DFT results

Q: What does r2SCAN shifted to the HSE06 gap give for tetragonal Sr4CaFe2O6S2 [P-4m2]?
A: The index of refraction at 589 nm for light polarized perpendicular to the c-axis is 2.13 and the refractive index along the c axis at 589 nm is 2.04.

Q: What does r²SCAN give for Ir-193 Mossbauer data on trigonal SrMnIrO6 [P312]?
A: The Ir isomer shift δ (vs. Ir metal) is 0.83 mm/s.

Q: What does r²SCAN give for cubic La4MgIn12 [Im-3m]?
A: The lanthanum 5d density of states at the Fermi energy per eV per lanthanum atom is 0.87, the lanthanum 4f density of states at the Fermi energy per eV per lanthanum atom is 0.15, the indium 5s density of states at the Fermi energy per eV per indium atom is 0.10 and the indium 5p density of states at the Fermi energy per eV per indium atom is 0.41.

Task: estimate the r²SCAN result for monoclinic Cd5ZnO6 [C2/m].
Answer: Cd 4d PDOS per atom integrated over occupied states 9.9, occupied Cd 4d band center relative to the valence band maximum -6.88 eV, Zn 3d PDOS per atom integrated over occupied states 10, occupied Zn 3d band center relative to the valence band maximum -4.77 eV, O 2p PDOS per atom integrated over occupied states 5.3 and occupied O 2p band center relative to the valence band maximum -2.29 eV

Task: estimate the r2SCAN+rVV10 result for KGeI2Cl [P21/m].
Answer: magnitude of the Ge quadrupole coupling constant 34.0 MHz, maximum germanium nuclear quadrupole resonance (NQR) frequency 5.67 MHz, iodine electric field gradient (Vzz) 30.7 ×10²¹ V/m², asymmetry parameter η of the I EFG tensor 0.53, magnitude of the I quadrupole coupling constant 510 MHz and maximum iodine nuclear quadrupole resonance (NQR) frequency 146 MHz

Task: estimate the r2SCAN+rVV10 result for orthorhombic K2SnBr4 [P21212].
Answer: bulk modulus of elasticity 15.9 GPa

Q: What does r2SCAN + SOC give for tetragonal Cu2InGaTe4 [I-42m]?
A: The spin-orbit splitting energy Δ0 of the valence band is 0.52 eV, the VB spin splitting is 0.00 meV, the k-linear spin-splitting coefficient of the valence band is 0.15 eV Å, the conduction band spin-splitting energy is 32 meV and the conduction-band spin-splitting constant α is 0.84 eV Å.

Q: What does r2SCAN+rVV10 give for Li2Cu2UTe4 [C2/m]?
A: The Cu 3d PDOS per atom integrated over occupied states is 9.8, the occupied Cu 3d band center relative to the Fermi level is -2.92 eV, the U 6d PDOS per atom integrated over occupied states is 2.6, the U 5f PDOS per atom integrated over occupied states is 3.0, the occupied U 5f band center relative to the Fermi level is -1.07 eV and the Te 5s PDOS per atom integrated over occupied states is 1.7.

Q: What does r²SCAN give for tetragonal Fe3Pt12Zn [P4/mmm]?
A: The mean atomic volume is 14.7 Å³ per atom.

Q: What does r2SCAN+rVV10 give for orthorhombic Sn2SeS [Pmn21]?
A: The formation energy from the elements is -0.49 eV per atom.

Task: estimate the r2SCAN shifted to the HSE06 gap result for orthorhombic K2RhS2 [Immm].
Answer: long-wavelength limit of the optical refractive index n∞ 2.86, electronic dielectric constant 8.19, optical anisotropy Δn in the long-wavelength limit 1.936, optical birefringence at 589 nm 2.090, E_onset (direct absorption, α = 1/μm) 1.43 eV and computed absorption onset energy minus bandgap 0.07 eV

Q: What does HSE give for Fe2IrBr8 [Cm]?
A: The computed Eg^dir is 1.68 eV and the computed Eg^SOC is 1.56 eV.